{"formula": "activated complex through which MoOF₄ and Al(CH₃)₃ exchange ligands in the gas phase to form MoO(CH₃)F₃ and Al(CH₃)₂F", "case": "2-step reaction in the singlet state, step 2", "xc": "ωB97X-D3(BJ)", "modulus of the imaginary frequency ω‡ [cm^-1]": 69, "total Hirshfeld charge of the reactant 1 fragment [e]": -0.16}